DFT results

dissociation of adsorbed CH3N(C)CHCH2 into adsorbed CH3N(C)CHCH and H on the Al/Co-terminated CoAl(110) surface; rev-vdW-DF2 (remark: not checked against measurements; the program warned about an electronic state); ΔE_rxn (species adsorbed separately) -0.86 eV
wurtzite AlN with Ga on 16.7% of the cation sites and Lu on 16.7% of the cation sites, stress-free, one quasi-random Al32Ga8Lu8N48 cell; GGA-PBEsol; piezoelectrically stiffened longitudinal sound velocity along the c axis 7.58 km s⁻¹
reaction Rh(acac)(cod)* → Rh(acac)* + cod* on Rh(111) precovered with 10.2 Si per nm², 1.57 nm² cell, acac: acetylacetonate, cod: 1,5-cyclooctadiene; harmonic transition-state theory on optB88-vdW//rev-vdW-DF2 (remark: the same calculation in rev-vdW-DF2 missed its lab check on clean surfaces' barriers; a bond is so stretched that an adsorbate may be little more than its pieces; an adsorbed state may be short-lived; the barrier may be far too high, as the path may not begin at the reactant's lowest pose; the surface itself rearranges; only an estimate, as no saddle converged; may be too fast, as any rise to the separated fragments isn't counted); log10 k_fwd (s⁻¹) at 200 °C -3.5; log10 k_fwd (s⁻¹) at 300 °C -0.5; log10 k_fwd (s⁻¹) at 400 °C 1.7
amorphous 1:1:2 indium-gallium-zinc oxide, O atom (bonded to 2 In and 1 Ga; 2.78 Å from the defect) at interstitial H (charge -1; as a hydroxyl; nearest metals Zn at 2.3 Å, Zn at 2.4 Å, In at 2.5 Å, Ga at 2.6 Å and Ga at 2.8 Å); r²SCAN (remark: not checked against measurements; a learned potential made the glass; it may ionize in a larger cell; metals trap two of the electrons, and in HSE06 such forms are almost never as stable as charge +1; without the cell's charged background, about 0.2 eV higher per unit of positive charge; with the core hole its sign may differ); initial-state ΔBE(O 1s) vs. the O mean in the defect-free film -0.40 eV; initial-state contribution to the O 1s binding energy shift, referenced to the same atom with no defect present -0.15 eV
gaseous W(NtBu)(NMe2)2⁻, doublet, anion of: (tert-butylimido)bis(dimethylamido)tungsten; ωB97X-D3(BJ); shortest center-to-ligand W-N distance 1.767 angstrom; longest W(center)–N(ligand) distance 2.013 angstrom; θ_min(N–W–N) 111 deg; largest nitrogen–tungsten–nitrogen bond angle 125 deg
the reaction cyclo[C(CH2CH3)(O)CHCHCHCHCH]* + O* → cyclo[C(CH2CH3)(O)CCHCHCHCH]* + OH* on Mo(321); r2SCAN+rVV10//rev-vdW-DF2 (remark: not checked against measurements); ΔE_rxn (species adsorbed separately) 0.45 eV
single Zr atom on freestanding 1H-MoSe2 monolayer with an Se divacancy formed by removing the top and bottom Se atoms of one column, where it lands; r2SCAN+rVV10 (remark: this method missed its lab check); magnitude of z relative to the sheet midplane 1.96 angstrom
ZrSi2 (space group Cmcm), (111) surface, outer planes as cut: Si2/Si/Zr/Zr at depths of 0.0/0.8/0.9/1.7 Å, axes: 3.7 × 14.8 × 3.7 Å; r2SCAN+rVV10//rev-vdW-DF2 (remark: not checked against measurements); vacuum work function 4.56 eV [observed: ZrSi2 (Cmcm): work function = 3.8 eV (298 K)]
lone tantalum atom on a free-standing one-layer 1H-NbS2 membrane with one missing S atom in the top face; rev-vdW-DF2 (remark: not checked against measurements); penetration barrier through the sheet from the most stable site 1.72 eV
reaction Ti(Cp)* → Ti(cyclo[CCHCHCHCH])* + H* on N/Ti-terminated TiN(100); harmonic transition-state theory on RPBE//rev-vdW-DF2; log10 k_fwd (s⁻¹) at 200 °C -5.9; log10 k_fwd (s⁻¹) at 300 °C -2.8; log10 k_fwd (s⁻¹) at 400 °C -0.5; log10 of the reverse rate constant in s⁻¹ at 300 °C, per site at unit coverages 7.0
the gas-phase reaction ZnH(OSiMe3) → ZnH + OSiMe3; CCSD(T)//PBE0-D3(BJ) (remark: not checked against measurements); bond dissociation enthalpy at 298 K 474.0 kJ mol⁻¹
host O atom near the interface of a-HfO2 on a-In2O3, 0.7 Å into the amorphous HfO2 from interface 2, total charge +1, reaction: O-H → H on another O, sought towards the channel's middle; r²SCAN (remark: one path at one site in one model; only H's modes are counted; not checked against measurements); vibrational zero-point term in the forward activation barrier for ¹H -0.107 eV; zero-point energy contribution to the forward reaction barrier for deuterium -0.076 eV; ZPE correction to the reverse activation energy (H) -0.145 eV; ZPE(transition state) − ZPE(final state) for deuterium -0.102 eV; zero-point vibrational energy (ZPVE) correction to the energy of reaction, with H 0.038 eV; ZPE correction to ΔE_rxn with D in place of H 0.027 eV
hydroxylated m-HfO2(-111) with 2.3 terminal and 2.3 bridging OH groups per nm², band of the bend of OH bonded to Hf and Zn (the lower in wavenumber of 2 such; one mode per cell) at the reacting site after the step O-H* + ZnEt2 → O-ZnEt* + C2H6, 1.3 nm² cell; r2SCAN+rVV10 (remark: the product may have lower forms); share of the assigned vibration in the band 75 %
tetragonal PbTiO3(001) thin film (space group P4mm) with chromium (001) top and bottom electrodes shorted together, 17 cation planes thick, ending in TiO2, bcc Cr strained to fit the film, abrupt single-domain model; RPBE on r2SCAN+rVV10 geometries (remark: not checked against measurements; carriers spilled into the film in r2SCAN+rVV10, so barriers and fields reflect a pinned band edge, not the interface); normal component of the electric field within the film (negative if directed against the polarisation) -1.4 MV/cm
amorphous 2:1:1 indium-gallium-zinc oxide, In atom (bonded to 6 O; 3.76 Å from the defect) at an O vacancy holding one H (charge +1; as H on metal; the missing O was bonded to 1 In, 1 Ga and 1 Zn; nearest metals Zn at 1.7 Å, In at 2.1 Å, Ga at 2.5 Å, Ga at 3.0 Å and Zn at 3.6 Å); HSE06 on r2SCAN geometries (remark: such values missed their lab check, which had only other elements; a learned potential made the glass; includes a lasting rearrangement of the glass); ¹¹⁵In NQCC (C_Q) -217 MHz
Si(100)-(2×1):F with one F on each dimer atom, etch step (*Si)2(*SiF)SiF + H(g) → (*Si)(*SiF)SiHF + *Si• (H• breaking the Si-Si back bond), 1.18 nm² cell; rev-vdW-DF2//r2SCAN+rVV10 (remark: not checked against measurements); reaction energy ΔEr from the isolated reactants to the product -1.23 eV
α-cristobalite SiO2(101) with 4.9 Q³ silanols/nm², N atom (bonded to 2 C and Al) of intact adsorbed Al(NMe2)3, coverage 0.61 per nm²; r2SCAN ΔSCF on r2SCAN+rVV10 geometries (remark: its lab check passed, but had no case like this; at best metastable, as a reacted form is lower); N 1s core-level binding energy (CLBE, from the surface's pre-adsorption vacuum level, aligned to one measured peak) 403.23 eV
neutral S atom interacting with a neutral Se atom in vacuum, lowest electronic state found, relative to the separate atoms; scalar-relativistic r2SCAN (remark: not checked against measurements); E_int at R = 1.8 Å -3.210 eV; E_int at R = 2 Å -4.252 eV
process e⁻ + TiO(OH) → TiO⁻ + OH (DEA, gas phase); CCSD(T)//ωB97X-D3(BJ) (remark: not checked against measurements; some of this molecule's thresholds have a large triples correction); thermochemical reaction threshold ΔE(0 K) 3.38 eV
N on O's site in amorphous In-Ga-Zn oxide (In:Ga:Zn = 3:1:2), at an O site originally bonded to Zn at 1.93 Å, Zn at 1.94 Å, In at 2.05 Å; HSE (remark: a learned potential made the glass; not checked against measurements, and a related check on crystals missed; the RPA puts such levels lower in energy; one site in one model); trap depth Ec − Et (+/-) 0.57 eV
gallium nitride, H_i–Mn_Ga pair, charge +1, Cs symmetry, local vibrational mode: the highest of 4, mainly a stretch of N-H; r²SCAN; proportion of the vibrational mode's kinetic energy localised on the hydrogen of the defect 0.94; mode kinetic energy fraction on N at 1.02 Å from the defect's H 0.06; angle between the c axis and the displacement of the defect H atom 3 deg
zinc blende Al0.67Sc0.33N doped with 16.7% B on the cation sites, stress-free, one quasi-random Al24Sc16B8N48 cell; r2SCAN+rVV10; mean Al charge state from Bader partitioning, positive for electron loss 2.48 e; mean Sc charge state from Bader partitioning, positive for electron loss 1.88 e; mean B charge state from Bader partitioning, positive for electron loss 2.23 e; mean N charge state from Bader partitioning, positive for electron loss -2.24 e
GaN in the flat-layer P6_3/mmc-type hexagonal structure (planarity imposed), with Zn on 16.7% and Hf on 16.7% of cation sites, stress-free, one quasi-random Ga32Zn8Hf8N48 cell; r2SCAN+rVV10 (remark: not checked against measurements); unit-cell parameter a 3.391 angstrom; lattice parameter c 4.676 angstrom
c-C5H6 adsorbate on the (211) facet of Ir; detailed balance with unit sticking on r2SCAN+rVV10//rev-vdW-DF2 (remark: the same calculation in rev-vdW-DF2 missed its lab check on binding energies); lg(k_des/s⁻¹) at T = 200 °C -21.0; lg(k_des/s⁻¹) at T = 300 °C -14.2; lg(k_des/s⁻¹) at T = 400 °C -9.4
dinickel silicide (space group Pnma, no. 62), freestanding (001) thin film (t = 0.7 nm), 12 atomic layers, both faces Ni-terminated and cut 0.64 Å above the next Si layer; r²SCAN (remark: this method missed its lab check on elements' work functions); work function 4.75 eV
ordered Hf0.5Zr0.5O2 (space group Pc, no. 7), O_i, polar orthorhombic phase, Hf and Zr in alternate (001) planes, charge -1, spin 1/2, about C1 symmetry, nucleus: O with 2 Hf at 2.02 to 2.10 Å and 1 Zr at 2.24 Å, 3.92 Å from the atom with the most spin; r2SCAN on HSE06 geometries (remark: this charge is never the stable one; in a test radical the isotropic part was over 25% off the all-electron value); isotropic ¹⁷O hyperfine constant A_iso -3.33 MHz; ¹⁷O axial hyperfine parameter b with A∥ = a + 2b -3.92 MHz
SiHN(CH3)2* → SiN(CH3)2* + H* on the Si-terminated C54-TiSi2(111) surface; harmonic transition-state theory on optB88-vdW//rev-vdW-DF2 (remark: the same calculation in rev-vdW-DF2 missed its lab check on barriers); log10 k_fwd (s⁻¹) at 200 °C 7.3; log10 k_fwd (s⁻¹) at 300 °C 8.3; log10 k_fwd (s⁻¹) at 400 °C 9.0; log10 of the reverse rate constant in s⁻¹ at 300 °C, per site at unit coverages 9.8
beta-Si3N4 (space group P63/m), P on N's site, charge +2, on the N site with 3 Si at 1.73 Å, atom: N with 1 P at 1.85 Å and 3 Si at 1.92 Å, 1.8 Å from the defect; HSE06 ΔSCF on r2SCAN geometries (remark: such values missed their lab check); N 1s core-level shift relative to the same site in the perfect crystal 3.32 eV; N 1s core-level binding energy shift relative to the average over N sites in the perfect crystal 3.02 eV
gaseous ReMe4, name: tetramethylrhenium; ωB97M-V//ωB97X-D3(BJ); proportion of Re 5d character in the vertically ionised molecular orbital 88 %; proportion of H 1s character in the vertically ionised molecular orbital 11 %; root-mean-square radius of the orbital emptied on vertical ionisation 1.4 angstrom
gas-phase reaction Al(C2H5)2(hfac) → Al(C2H5)2 + hfac, hfac: hexafluoroacetylacetonate; optB88-vdW//PBE0-D3(BJ) (remark: not checked against measurements); enthalpy of reaction at 298 K 568.0 kJ mol⁻¹
amorphous oxide of In and Zn in the atomic ratio 1:2, In atom (with a share of the trapped electrons; neighbours O at 2.07, 2.18 and 2.22 Å; nearest metal In at 2.84 Å; 1.69 Å from the defect) at an O vacancy (charge 0; the missing O was bonded to 4 In; nearest metals In at 1.7 Å, In at 1.8 Å, In at 2.5 Å, Zn at 2.9 Å and In at 2.9 Å); LAK on r2SCAN geometries (remark: such values missed their lab check, which had only other elements; a learned potential made the glass; includes a lasting rearrangement of the glass); ¹¹⁵In NQCC (C_Q) -353 MHz; asymmetry parameter of the nuclear quadrupole interaction 0.83
non-crystalline SiOₓ of composition x = 1.5 (Si44O66 cell), reaction Si-O + HF → Si-F + H-O of one molecule with one Si-O bond, at one 1.65 Å bond picked for a low transition state, with the attacked Si bonded to 3 O and 1 Si, and the leaving O to 2 Si at an angle of 136° to the bond; r2SCAN on r2SCAN+rVV10 geometries (remark: the same calculation in r2SCAN+rVV10 missed its lab check on reaction energies; the glass is a bond-switching model); energy change on reaction, starting from the free gas and the gas-free glass (negative when favoured) -0.17 eV